Calculated properties

## layered hexagonal AlN, held flat, with Zr substituted on 6.25% of cation sites and 2.08% of cation sites left vacant for charge compensation, epitaxial constraint: wurtzite-phase (0001), biaxial strain +2%, single quasirandom configuration, Al₄₄Zr₃N₄₈
r²SCAN results
remark: not checked against measurements
total energy relative to the wurtzite-structure film: 207.7 meV per formula unit

## layered hexagonal ZnO doped with 8.33 cat% Cd, held flat, epitaxial constraint: wurtzite-phase (0001), biaxial strain +3%, single quasirandom configuration, Zn₄₄Cd₄O₄₈
r²SCAN+rVV10 results
remark: not checked against measurements
total energy relative to the wurtzite-structure film: 105.9 meV per formula unit